DFT results

MgCdZn2Se4 (P3m1); SevenNet-l3i5 (machine-learned potential) (remark: without LO-TO splitting); highest phonon wavenumber at q = 0 (without LO–TO splitting) 283 cm⁻¹
NbO4W (Cmmm, #65), +1.5% isotropic strain within the (001) plane; PBEsol (remark: without LO-TO splitting); highest phonon wavenumber at q = 0 (without LO–TO splitting) 655 cm⁻¹